DFT results

crystal	symmetry	system	functional	result
trigonal Mo₄S₇Se	#156	neutral vacancy on the S sublattice (site 5 of 7), supercell of 36 atoms	LDA	theoretical gap between filled and empty levels 0.192 eV
tetragonal Ca₅Se₄Te(001) surface	#87	11.9 Å thick	HSE12+SOC	theoretical band gap 3.16 eV